DFT (PBEsol) run on Nb4B2SnS(11-20) slab (space group P-6m2), 4.9 Å thin film finished: electron work function = 4.02 eV
r2SCAN+rVV10 run on TiCrIr6 (space group P-6m2), Fe substituting for Ir (site 2 of 2), 1 in 18 finished: density of states N(E) averaged over approximately EF ± 0.4 eV = 0.635 states/eV per atom, spin polarization near EF = 13.79 %, total magnetization of the cell = 5.227 Bohr magnetons, largest local magnetic moment (spin contribution) = 3.027 Bohr magnetons
r2SCAN meta-GGA run on Cd7S4Se3 (space group R3), Zn-for-Cd substitution (site 3 of 3), site fraction 1/14 (remark: doubtful: the result may have an error that comes from the set-up or the analysis) finished: average bond length at the dopant site (6 nearest neighbors) = 2.775 Å
r2SCAN meta-GGA run on TaMoN (space group P4/nmm), Co-for-Mo substitution, site fraction 1/8 finished: density of states N(E) averaged over approximately EF ± 0.4 eV = 0.315 states/eV per atom, spin polarization near EF = 6.92 %, total magnetization of the cell = 2.168 Bohr magnetons, largest local magnetic moment (spin contribution) = 1.760 Bohr magnetons
vdW-DF3-opt1 run on HfNb2Mo8(100) slab (space group C2/m), 7.8 Å thin film finished: density of states N(E) averaged over approximately EF ± 0.2 eV = 1.040 states/eV per atom
BEEF-vdW run on MnCo4 (space group I4/m), (110) surface, 7.7 Å film finished: density of states N(E) averaged over approximately EF ± 0.2 eV = 1.206 states/eV per atom, spin polarization near EF = -67.93 %, largest local magnetic moment (spin contribution) = 3.245 Bohr magnetons
r2SCAN meta-GGA run on Sc5GaN6 (space group C2/m), neutral Sc monovacancy (site 3 of 3), 36-atom simulation cell finished: average outward displacement of the defect's nearest neighbors = 0.138 Å, maximum host-atom displacement = 0.220 Å
HISS run on Zr2S(11-20) slab (space group P-3m1), 10.6 Å thin film finished: computed E_gap = 0.00 eV
DFT-LDA run on Rb3CoH6 (space group Fm-3m), neutral native Rb interstitial, 40-atom simulation cell finished: computed max. energy gap near EF = 1.452 eV, computed E_gap (HOMO-LUMO) = 0.000 eV
HSE12s run on trinickel aluminide(100) slab (space group Pmmn), 4.0 Å thin film finished: electron work function = 4.78 eV
HSE06 hybrid DFT run on Cd4ZnS4Se(11-20) slab (space group R3m), 8.2 Å thin film finished: computed E_gap = 2.65 eV
HISS run on Ti2AlC MAX phase (space group P63/mmc), Ru substituting for Ti, 1 in 16 finished: density of states N(E) averaged over approximately EF ± 0.4 eV = 0.299 states/eV per atom
r2SCAN meta-GGA run on PbMn2O6 (space group P-31m), (11-20) surface, 9.8 Å film (remark: not the ground state) finished: largest local magnetic moment (spin contribution) = 2.534 Bohr magnetons
GAM run on Ga5N2P2As (space group Imm2) (remark: doubtful: it includes the strain energy of another functional's geometry) finished: E_form = -0.09 eV/atom
DFT (PBEsol) run on barium bismuth oxide (space group R3), neutral O monovacancy (site 2 of 2), 30-atom simulation cell finished: maximum host-atom displacement = 1.937 Å
DFT (PBEsol) run on MgCd2Hg2S5(100) slab (space group I-4m2), 6.2 Å thin film finished: VBM depth below vacuum = 5.60 eV